DFT results

Mn2Co4AlGe in R-3m, Mo substituting for Mn, 1 in 8 | PBEsol | density of electronic states g(E) within roughly 0.4 eV on either side of the Fermi level: 0.450 states/eV per atom | spin polarization around the Fermi energy: 69.47 % | total magnetization of the cell: 35 μ_B | largest on-site spin moment: 2.893 μ_B
Pd6Sb2P in P31m, neutral palladium vacancy defect (11-fold site), simulation box of 27 atoms | r2SCAN | density of electronic states g(E) within roughly 0.4 eV on either side of the Fermi level: 0.481 states/eV per atom
Mg5YAg6 in P2/m, indium on the magnesium site (site 1 of 3), 20% In-doped | BEEF-vdW | density of electronic states g(E) within roughly 0.4 eV on either side of the Fermi level: 0.304 states/eV per atom
Sc5SbSe4 in Immm, (010) facet, 9.7 Å thick | r²SCAN+SOC | electron work function: 3.11 eV
Sr3In4Al2 in C2/m, (010) facet, 7.3 Å thick | vdW-DF | calculated VBM–CBM gap: 0.00 eV
Ba2HfO4 in I4/mmm, (001) surface, 6.7 Å film | revTPSS (remark: doubtful: it includes the strain energy of another functional's geometry) | E_surf: 0.51 J m⁻²
Mg14CuAl in P-6m2 | LDA | density of electronic states g(E) within roughly 0.4 eV on either side of the Fermi level: 0.356 states/eV per atom
LiNbO3-type ZnTiO3, rhenium on the titanium site, 1 out of 8 | r2SCAN (remark: doubtful) | substitution energy E_sub: 5.89 eV
Sr2CuCrO3S in P4/nmm | HSE06 | calculated widest gap in the density of states around EF: 2.563 eV | calculated energy gap between occupied and unoccupied states: 2.563 eV | largest on-site spin moment: 2.486 μ_B
Ba2SrCl6 in P-62m, selenium on the chlorine site (12-fold site), 1 out of 36 | r²SCAN+D3(BJ)-ATM | total magnetization of the cell: 1 μ_B | largest on-site spin moment: 0.726 μ_B
FeIn2O4 in I4_1/amd, neutral indium on the iron site, simulation box of 28 atoms | PBEsol | density of electronic states g(E) within roughly 0.4 eV on either side of the Fermi level: 0.372 states/eV per atom | spin polarization around the Fermi energy: -86.77 % | total magnetization of the cell: 12.05 μ_B | largest on-site spin moment: 3.377 μ_B
Sc3Pd2In3 in P-62m, neutral indium on the scandium site, 24-atom host supercell, chemical potentials taken from the elemental phases | HSE06 (remark: doubtful: it includes the strain energy of another functional's geometry) | formation energy E_f: 1.46 eV
HfPt2NiSi4 in Pm, silver on the platinum site (9-fold site), 1 out of 8 | PET-OMAD-S (machine-learned potential) | substitution energy E_sub: 1.84 eV
Sr4RhAg2 in C2/m | SOGGA | density of electronic states g(E) within roughly 0.2 eV on either side of the Fermi level: 0.611 states/eV per atom
CaV2O4 in Cmcm, nickel on the vanadium site, 1 out of 12 | r2SCAN (remark: doubtful) | cell parameter a: 3.034 angstrom | lattice constant b: 9.730 angstrom | c-axis length: 9.944 angstrom | mean distance between the dopant and its 6 nearest neighbours: 2.097 angstrom | per-atom volume change ΔV/V0: -0.481 %
CaY2Se4 in P2/m | SOGGA11-X | calculated widest gap in the density of states around EF: 3.766 eV | calculated energy gap between occupied and unoccupied states: 3.766 eV